First-principles data

Q: What does PBEsol ΔSCF on r2SCAN+rVV10 geometries give for a surface Hf atom (bonded to 6 O, and to F of the adsorbate; 3.7 Å below the adsorbate-free surface's top heavy atom) beside intact adsorbed WF6 on amorphous HfO2 with 6.7 F per nm² (coverage 0.84 per nm²) (remark: its lab check passed, but had no case like this; one small patch, and a learned potential made the glass; the surface is metastable, as it has a lower form; its calibration, in a metal, may not carry over; a bond of the surface opens; less sure for a transition metal in a compound)?
A: The Hf 4f7/2 core ionization energy (relative to the vacuum level of the surface with no adsorbate, calibrated using one experimental peak) is 21.89 eV.